Computed values

## MgCd2Se3 in Imm2
r²SCAN+rVV10 results
rms displacement of Se along the a axis at 298 K: 0.127 Å
square root of the b-axis mean-square displacement of Se at 298 K: 0.125 Å
rms displacement of Se along c at 298 K: 0.133 Å

## TiPt7Ge2 in I4/mmm
DFT (r2SCAN) results
V_zz(Ge): -0.21 ×10²¹ V/m²

## In0.3125Al0.6875As0.3125P0.375Sb0.3125/InP heterojunction on a (001) InP substrate
HSE06+SOC results
remark: the electron barrier from the first layer into the second and hole barrier from the first layer into the second missed their lab checks
band offset CBM(second layer) − CBM(first layer): -0.618 eV

## Ba4Sr2Ca5 in C2/m
DFT (r2SCAN) results
magnetic moment: 0.00 μB per atom

## Mg3TeO6 in R-3, C_{O}, site 18f at 0.03 0.2 0.4, in the growth that favours it most
r²SCAN with HSE06 band edges results
remark: further charges may be stable
defect formation energy of the +3 charge state for E_F at the valence band edge: 0.05 eV

## Ba2Au6SnSb in C2/m
DFT (r2SCAN) results
electric field gradient asymmetry η at the barium nucleus: 0.13

## SmIr3B2 in P6/mmm, electron carriers
hybrid DFT (HSE06) results
S at carrier concentration 1e+18 cm⁻³ and T = 600 K: -10 μV K⁻¹
S at carrier concentration 1e+19 cm⁻³ and T = 600 K: -10 μV K⁻¹
S at carrier concentration 1e+20 cm⁻³ and T = 600 K: -10 μV K⁻¹
S at carrier concentration 1e+21 cm⁻³ and T = 600 K: -10 μV K⁻¹

## glassy Se-Ga-Sb (24 at.% Ga and 12 at.% Sb, balance Se)
DFT (r2SCAN) results
static dielectric constant ε_0: 16.741

## NiIrSe4 in C2/m, 193Ir Mössbauer spectroscopy
r²SCAN+rVV10 results
quadrupole splitting ΔE_Q of Ir: 1.51 mm/s
V_zz(Ir): 9.59 ×10²¹ V/m²
electric field gradient asymmetry η at the iridium nucleus: 0.37

## LaAuTeS in Pbcm, 197Au Mössbauer spectroscopy
r²SCAN+rVV10 results
quadrupole splitting ΔE_Q of Au: 3.42 mm/s
V_zz(Au): 31.8 ×10²¹ V/m²
electric field gradient asymmetry η at the gold nucleus: 0.32

## MnTi4Se8 in F-43m
r²SCAN+SOC results
MAE per unit volume: 0.014 MJ/m³
E_MAE: 0.0051 meV per magnetic atom

## Co2PdNb4Se12 in C2/m, holes
r²SCAN+SOC results
remark: The undoped crystal's own electrons and holes change the coefficient by 10 μV/K or more up to 10²⁰ per cm³ at 300 K, up to 10²¹ at 600 K and up to 10²¹ at 900 K, and the second set's often at heavier doping and lower temperature too. Those values, of which some even have their sign reversed, hang on the overlap, and on giving electrons and holes the same relaxation time. r2SCAN can close a real gap
S at carrier concentration 1e+18 cm⁻³ and T = 600 K: -18 μV K⁻¹
S at carrier concentration 1e+19 cm⁻³ and T = 600 K: -17 μV K⁻¹